| crystal | space group | method | result |
|---|---|---|---|
| Zr3IrCoNiAl3 | P-6 | PBEsol | elastic constant C33 195.8 GPa; elastic constant C44 101.3 GPa; Poisson's ratio (Hill average) 0.308; longitudinal speed of sound in a polycrystal 5.761 km/s; transverse speed of sound in a polycrystal 3.036 km/s; elastic Debye temperature 401.5 K |
| WPt5 | R32 | PBEsol | elastic constant C33 472.3 GPa; elastic constant C44 74.11 GPa; Drude plasma energy (mean over directions) 3.393 eV; Drude plasma energy (in the basal plane) 3.498 eV; Drude plasma energy (along c) 3.171 eV; resistivity times mean free path, ρλ (mean over directions) 12.73 10⁻¹⁶ Ω m² |
| NaCaLaBr6 | P3 | PBEsol | elastic constant C33 48.66 GPa; elastic constant C44 21.63 GPa; Poisson's ratio (Hill average) 0.313; longitudinal speed of sound in a polycrystal 3.457 km/s; transverse speed of sound in a polycrystal 1.804 km/s; elastic Debye temperature 199.9 K |
| RbInC₂O₆ | R3̄ | HSE06 | elastic constant C33 51.99 GPa; elastic constant C44 15.79 GPa; Poisson's ratio (Hill average) 0.303; longitudinal speed of sound in a polycrystal 4.640 km/s; transverse speed of sound in a polycrystal 2.468 km/s; elastic Debye temperature 338.6 K |
| SrMgAgSi₂ | I4̄m2 | PBEsol | elastic constant C33 135.3 GPa; elastic constant C44 58.91 GPa; Drude plasma energy (mean over directions) 4.271 eV; Drude plasma energy (in the basal plane) 4.423 eV; Drude plasma energy (along c) 3.951 eV; resistivity times mean free path, ρλ (mean over directions) 22.24 10⁻¹⁶ Ω m² |
| TiPt₂Ga | P6₃/mmc | PBEsol | elastic constant C33 336.8 GPa; elastic constant C44 34.39 GPa; Poisson's ratio (Hill average) 0.367; longitudinal speed of sound in a polycrystal 4.584 km/s; transverse speed of sound in a polycrystal 2.100 km/s; elastic Debye temperature 280.9 K |
| Al₅P₂As₂Sb | I4̄m2 | PBEsol | elastic constant C33 107.0 GPa; elastic constant C44 49.37 GPa; Poisson's ratio (Hill average) 0.274; Vickers hardness (empirical estimate) 5.863 GPa; longitudinal speed of sound in a polycrystal 6.069 km/s; transverse speed of sound in a polycrystal 3.386 km/s |
| Sc₂As | P4/nmm | PBEsol | elastic constant C33 218.2 GPa; elastic constant C44 58.74 GPa; Drude plasma energy (mean over directions) 3.081 eV; Drude plasma energy (in the basal plane) 3.651 eV; Drude plasma energy (along c) 1.349 eV; resistivity times mean free path, ρλ (mean over directions) 16.46 10⁻¹⁶ Ω m² |
| Ta₂NbWC₂ | P3m1 | PBEsol | elastic constant C33 509.6 GPa; elastic constant C44 131.8 GPa; Drude plasma energy (mean over directions) 4.612 eV; Drude plasma energy (in the basal plane) 4.484 eV; Drude plasma energy (along c) 4.858 eV; resistivity times mean free path, ρλ (mean over directions) 13.94 10⁻¹⁶ Ω m² |
| Sr₂PdCuN | P4/mmm | PBEsol | elastic constant C33 198.3 GPa; elastic constant C44 25.89 GPa; Drude plasma energy (mean over directions) 2.092 eV; Drude plasma energy (in the basal plane) 1.750 eV; Drude plasma energy (along c) 2.647 eV; resistivity times mean free path, ρλ (mean over directions) 41.47 10⁻¹⁶ Ω m² |
| YCuSi | P4/nmm | HSE06 | elastic constant C33 158.4 GPa; elastic constant C44 67.91 GPa; Poisson's ratio (Hill average) 0.233; longitudinal speed of sound in a polycrystal 5.759 km/s; transverse speed of sound in a polycrystal 3.399 km/s; elastic Debye temperature 423.8 K |
| Cs₂CaH₂F₂ | I4/mmm | PBE0+SOC | elastic constant C33 30.33 GPa; elastic constant C44 8.54 GPa; Poisson's ratio (Hill average) 0.251; longitudinal speed of sound in a polycrystal 3.401 km/s; transverse speed of sound in a polycrystal 1.961 km/s; elastic Debye temperature 228.2 K |
| Sn2As2Te5 | P-3m1 | LDA | elastic constant C33 52.51 GPa; elastic constant C44 42.59 GPa; Poisson's ratio (Hill average) 0.231 |
| TiCu₄Al₃ | I4/mmm | PBEsol | elastic constant C33 139.1 GPa; elastic constant C44 68.30 GPa; Poisson's ratio (Hill average) 0.351; longitudinal speed of sound in a polycrystal 5.663 km/s; transverse speed of sound in a polycrystal 2.711 km/s; elastic Debye temperature 384.5 K |
| CdZn3SeTe3 | R3m | N12 | elastic constant C33 86.80 GPa; elastic constant C44 19.53 GPa; highest zone-centre vibration of the computed cell 179.4 cm⁻¹; Poisson's ratio (Hill average) 0.301; longitudinal speed of sound in a polycrystal 3.687 km/s; transverse speed of sound in a polycrystal 1.966 km/s |
| LaZnGe₂Si | I4mm | PBEsol | elastic constant C33 170.3 GPa; elastic constant C44 34.27 GPa; Drude plasma energy (mean over directions) 5.869 eV; Drude plasma energy (in the basal plane) 6.964 eV; Drude plasma energy (along c) 2.518 eV; resistivity times mean free path, ρλ (mean over directions) 13.18 10⁻¹⁶ Ω m² |